Simulation summary

zinc-blende GaP, substitutional O impurity at the P site next to a substitutional Cd impurity at the Ga site (O_{P}–Cd_{Ga}), charge -1, spin 1/2, about C3v symmetry, nucleus: Cd with 1 O at 2.43 Å and 3 P at 2.52 Å, part of the defect, 3.49 Å from the atom with the most spin | r²SCAN on HSE06 geometries (remark: this charge is never the stable one; probably depends on the cell's size; rough, as it's sensitive to the k-mesh; the isotropic part lacks core polarization) | A_iso(¹¹¹Cd): -217 MHz | axial part (A∥ − a_iso)/2 of the cadmium-111 hyperfine interaction: -13.9 MHz
hexagonal GaN, substitutional Mn impurity at the Ga site next to a substitutional Cd impurity at the Ga site (Mn_{Ga}–Cd_{Ga}), charge 0, spin 3/2, about Cs symmetry, nucleus: Cd with 4 N at 2.16 to 2.26 Å, part of the defect, 3.21 Å from the atom with the most spin | HSE (remark: the isotropic part lacks core polarization) | A_iso(¹¹¹Cd): -27.5 MHz | axial part (A∥ − a_iso)/2 of the cadmium-111 hyperfine interaction: 0.19 MHz